We ran r²SCAN on an O atom (bonded to 1 In and 2 Ga; 2.92 Å from the defect) at interstitial H (charge +1; as a hydroxyl; nearest metals In at 2.5 Å, In at 2.7 Å, In at 2.9 Å, In at 3.2 Å and In at 3.3 Å) in amorphous In-Ga oxide (In:Ga = 3:1) (remark: not checked against measurements; a learned potential made the glass; without the cell's charged background, about 0.2 eV higher per unit of positive charge; with the core hole its sign may differ) and found that its initial-state O 1s binding energy relative to the average for oxygen in the defect-free film is 0.54 eV and its O 1s binding energy shift in the initial-state approximation, relative to the same atom without the defect is -0.06 eV. We ran r²SCAN on an O atom (bonded to 3 Ga; 3.87 Å from the defect) at an O vacancy holding one H (charge -1; as H on metal; the missing O was bonded to 3 Ga; nearest metals Ga at 2.0 Å, Ga at 2.2 Å, Ga at 2.2 Å, Ga at 3.4 Å and In at 3.5 Å) in amorphous InGaO_x (In/Ga = 1/5) (remark: not checked against measurements; a learned potential made the glass; it may ionize in a larger cell; metals trap two of the electrons, and in HSE06 such forms are almost never as stable as charge +1; without the cell's charged background, about 0.2 eV higher per unit of positive charge; with the core hole its sign may differ) and found that its initial-state O 1s binding energy relative to the average for oxygen in the defect-free film is 0.44 eV and its O 1s binding energy shift in the initial-state approximation, relative to the same atom without the defect is -0.01 eV.